Calculated properties

Q: What does r²SCAN+U+rVV10 give for the cesium thallium molybdenum bromide Cs2TlMoBr6 (Fm-3m, cubic)?
A: The electron effective mass is 1.40 m₀.

Task: estimate the r²SCAN+rVV10 result for the lead hafnium sulfide Pb2HfS4 (Pbam, orthorhombic).
Answer: electron effective mass 0.77 m₀